| Formula | System | Functional | Remark | Initial-state P 2p binding-energy shift from the perfect crystal (mean over 4 atoms 5.4 Å from the defect's centre) [eV] | Initial-state P 2p binding-energy shift from the perfect crystal (one atom 6.2 Å from the defect's centre) [eV] | Initial-state P 2p binding-energy shift from the perfect crystal (one atom 6.3 Å from the defect's centre) [eV] |
|---|---|---|---|---|---|---|
| zinc-blende InP | Se-for-P substitution adjacent to a C-for-P substitution, charge state 0 | r2SCAN | such values missed their lab check, which had only other elements; one k-point can split like atoms by about 0.3 eV | -0.11 | -0.11 | 0.12 |